Calculations on the point defect Pt$_{\mathrm{Ga}}$ in GaN (gallium nitride) (total magnetization (μB): 3 for q = 0, 2 for q = -1) with r2SCAN (remark: such values missed their lab check) yield a 0 K emission peak width (FWHM) for capture of a VBM hole by the -1 charge state of 0.33 eV.
Calculations on the V$_{\mathrm{C}}$–Ti$_{\mathrm{Si}}$ pair in 4H-silicon carbide [P6$_3$mc] (on a hexagonal C lattice site and a quasi-cubic Si lattice site, total spin moment 1 μB in the +1 charge state and 0 μB in the 0 charge state) with DD-r²SCAN (remark: the spin is unsure; a lower electronic state was found; such values missed their lab check) yield an emission FWHM at 0 K for electron capture in charge state +1 of 0.38 eV and a 0 K emission peak width (FWHM) for capture of a VBM hole by the 0 charge state of 0.39 eV.
Calculations on Hf on Al's site in α-Al2O3 [R-3c] (net spin 0 μB at charge -1 and 1 μB at charge -2) with HSE06 (remark: such values missed their lab check) yield a 0 K emission peak width (FWHM) for capture of a VBM hole by the -2 charge state of 0.68 eV.
With HISS, we obtain for the point defect Zr$_{\mathrm{Si}}$ in β-silicon nitride [P6$_3$/m] (total magnetization (μB): 0 for q = 0, 1 for q = -1) (remark: such values missed their lab check) an emission FWHM at 0 K for electron capture in charge state 0 of 0.52 eV and a 0 K emission peak width (FWHM) for capture of a VBM hole by the -1 charge state of 0.57 eV.
Calculations on the point defect Mn$_{\mathrm{Hf}}$ in m-hafnium oxide (total magnetization (μB): 4 for q = -1, 5 for q = -2) with DD-r²SCAN (remark: the host also self-traps holes; such values missed their lab check) yield a 0 K emission peak width (FWHM) for capture of a VBM hole by the -2 charge state of 0.51 eV.
With r2SCAN, we obtain for the point defect Te$_{\mathrm{Si}}$ in Si (silicon) (total magnetization (μB): 0 for q = +2, 1 for q = +1) (remark: such values missed their lab check) an emission FWHM at 0 K for electron capture in charge state +2 of 0.07 eV and a 0 K emission peak width (FWHM) for capture of a VBM hole by the +1 charge state of 0.07 eV.
Calculations on the point defect Ir$_{\mathrm{i}}$ in α-quartz silica (net magnetization 2 μB (q = +1), 1 μB (q = 0), metastable geometry for q = +1) with HSE06 (remark: such values missed their lab check) yield an emission FWHM at 0 K for electron capture in charge state +1 of 0.51 eV and a 0 K emission peak width (FWHM) for capture of a VBM hole by the 0 charge state of 0.53 eV.